Computed values

At the PBE+D3(BJ) level, Na2 O4 Sn1 Zn1 (P1) (remark: doubtful: it includes the strain energy of another functional's geometry) shows an energy relative to the C2/m order of 14.45 meV/atom.

At the GGA-PBE level, ordered Sc₀.₅In₀.₅N (P4/mmm) shows an energy relative to the C2/m order of 21.87 meV/atom.